{"compound": "hexagonal La2O3", "space_group": "P-3m1", "system": "B migration by the vacancy mechanism, path: the lowest for long-range travel within one plane, on La's site, paired with a vacancy of La, charge -3", "method": "DFT-PBEsol", "remark": "a rival form or path lies close; not checked against measurements", "lowest principal value of the migration dipole tensor, P_saddle − ⟨P_ground⟩ with the ground state averaged over its orientations (positive when it dilates the lattice) [eV]": -14.3, "ΔP_2 (ΔP_1 ≤ ΔP_2 ≤ ΔP_3), principal values of the saddle-point elastic dipole minus the orientation-averaged ground-state dipole, positive = expansive [eV]": -7.3, "ΔP_max, largest principal elastic dipole of the transition state after subtracting the orientation-averaged ground-state dipole (positive for dilatation of the crystal) [eV]": 4.4}
{"compound": "the gas-phase dissociation RhCp(cod) → RhCp + cod", "system": "cod: 1,5-cyclooctadiene", "method": "PBE0-D3(BJ)//ωB97X-D3(BJ)", "remark": "not checked against measurements", "bond dissociation energy D_0 [eV]": 3.61}